| Compound | Space group | System | Functional | Remark | Result |
|---|---|---|---|---|---|
| CH₃OH(ads) → CH₃(ads) + OH(ads) on Cp-precovered Ru(0001) (1.9 (Cp) per nm²) | - | cell cross-section 1.59 nm^2 | harmonic transition-state theory on RPBE//rev-vdW-DF2 | - | log10 of the backward rate constant in s⁻¹ (300 °C, per site at unit coverages) -6.1; log10 of the reaction probability per collision from the gas (300 °C, if the layer doesn't block it) -19.0 |
| MgZn₇Se₈ | F-43m | Mo substitutional on Zn (MoZn), chemically ordered alloy, 4b site, 4 Se neighbors, mean bond length 2.47 Å | HSE06 | a charge may not be stable | lowest stable charge -1 e |
| loss of one H atom from adsorbed CH₃OH to the Ir(211) surface, leaving CH₃O* and H*, at a CH₂CHCH₂ precoverage of 1.8 per nm² | - | cell cross-section 1.09 nm^2 | RPBE//rev-vdW-DF2 | - | activation barrier from the adsorbed reactant 0.44 eV; reverse activation barrier from the separately adsorbed products 1.16 eV; energy of the transition state less that on the clean surface, both relative to the gas 0.15 eV |
| one lead atom on an unsupported 1H-MoTe₂ monolayer with a pair of tellurium vacancies stacked directly above one another in the two faces | - | at its adsorption site | r²SCAN+rVV10 | this method missed its lab check | distance from the sheet's mid-plane 2.52 Å |
| zinc-blende SiGe | - | Ni substitutional on Si (NiSi), ordered alloy, lowest-energy configuration for each charge state | HSE06 | the same atoms are lower as another defect; the spin is unsure; not checked against measurements | change in formation energy at a hydrostatic volume change of -1.5% (charge 0) -32 meV; change in formation energy at a hydrostatic volume change of +1.5% (charge 0) 28 meV; change in formation energy at -2% biaxial strain in the (001) plane in the most favourable orientation (charge 0) -176 meV; change in formation energy at +2% biaxial strain in the (001) plane in the most favourable orientation (charge 0) -104 meV; change in formation energy at +1% strain under uniaxial stress along [110] in the most favourable orientation (charge 0) -24 meV |
| TiAlN2 | I41/amd | Rh on Ti's site, an ordered alloy | optB86b-vdW on r²SCAN geometries | not checked against measurements | solution energy (against bulk Rh and bulk Ti) 5.15 eV |
| the reaction WF6(g) + 3/2 SiH3CH3(g) → W(s) + 3/2 SiF4(g) + 9/4 H2(g) + 3/2 CH3(g) | - | - | CCSD(T) with measured sublimation enthalpies | - | reaction enthalpy at 298 K -3.35 eV |
| gas-phase oxidative addition Ir(EtCp)(CO) + CH3CH2I → Ir(C2H5)(EtCp)I(CO) | - | - | ωB97M-V//ωB97X-D3(BJ) | this method missed its lab check on activation energies; strong spin-orbit coupling is left out; backside and radical paths weren't searched | activation enthalpy at 298 K (from separated reactants, singlet path) -28.2 kJ/mol |